Calculated properties

| formula | case | theory | remark | lower bound of the atomic layer deposition temperature window, scanned over 50–400 °C [°C] |
|---|---|---|---|---|
| thermal atomic layer deposition of Mo on Mo(110) using Mo(CH2CHCH2)4, O3 and H2, pulsed in that order | doses: 10 Pa for 2 s then 100 Pa for 10 s then 100 Pa for 10 s, with 5 s purges | a mean-field microkinetic model on rev-vdW-DF2 (worse than guessing on published processes) | this model missed its lab check; the precursor already loosens a ligand as it lands; the model has no sink for the precursor's carbon, so any that stays limits growth; saturation is unsure, as dense layers rebuild the surface; rests on which adsorbates are assumed to crowd each other; the precursor may go on decomposing, so the real window may end far lower; the film may be impure | 325 |
| thermal ALD of ruthenium on Ru(10-11) with ruthenocene as the precursor and O2 as the co-reactant | doses: 10 Pa for 2 s then 100 Pa for 10 s, with 5 s purges | a mean-field microkinetic model on rev-vdW-DF2 (worse than guessing on published processes) | this model missed its lab check; the model has no sink for the precursor's carbon, so any that stays limits growth; saturation is unsure, as dense layers rebuild the surface; rests on which adsorbates are assumed to crowd each other; the precursor may go on decomposing, so the real window may end far lower; the film may be impure; the window has gaps | 200 |